Simulation summary

crystal; symmetry; case; method; result; experimental value
Li2ZnCl4; I41/amd; Te substituting for Cl, 1 in 16; SevenNet-l3i5 (machine-learned potential); energy of substitution 3.03 eV; -
2H-tungsten ditelluride; P6₃/mmc, #194; sheet, layer count 3; rVV10; cleavage energy E_cl 0.48 J/m²; -
TaNbN₂; P6̄, #174; -; MACE-MPA-0 (machine-learned potential); formation energy from the elements -1.01 eV atom⁻¹; -
(111) α-iron surface; -; thickness t = 5.6 Å; DFT (PBEsol); work function Φ 4.11 eV; work function 4.81 eV (bcc, single crystal, (111) face, photoemission)
lanthanum hexaboride; Pm3̄m, #221; neutral interstitial C, supercell of 28 atoms, under lanthanum-rich conditions; DFT (PBEsol); ΔE_f 4.30 eV; -
TiNbCuAl₅; P4/mmm, #123; Hf incorporated on the Nb sublattice, 1 of 4 replaced; r2SCAN meta-GGA; electronic DOS in a window of about ±0.4 eV centered on the Fermi energy 0.640 states/eV per atom; -
HfSnSSe₃; P3m1, #156; Br incorporated on the Se sublattice (site 2 of 3), dopant: Br, 8.33%; PBE+D3(BJ); "a 3.736 angstrom; unit cell dimension c 12.09 angstrom; average bond length at the dopant site (3 nearest neighbors) 2.796 angstrom; atomic volume change ΔΩ/Ω_0 -0.108 %"; -
CdZnSn₂O₆; R3, #146; Cr incorporated on the Sn sublattice (site 1 of 2), 1 of 8 replaced; DFT (PBEsol); "net μ_spin per cell 1.999 μ_B; maximum site-projected spin moment 1.927 μ_B"; -
GeSi₄; Cm, #8; neutral interstitial Cu, supercell of 30 atoms, under silicon-rich conditions; DFT (PBE); ΔE_f 1.52 eV; -
Cs₂CuNbSe₄; Fddd, #70; Zn incorporated on the Cu sublattice, dopant: Zn, 25%; DFT (PBEsol); "net μ_spin per cell 1 μ_B; maximum site-projected spin moment 0.271 μ_B"; -
TiTaSi4; Amm2; (010) surface, 3.5 Å film; BLYP; work function Φ 4.10 eV; -
(110) MnCoAl₂ surface; P4/mmm, #123; thickness t = 7.9 Å; DFT (PBE); work function Φ 4.51 eV; -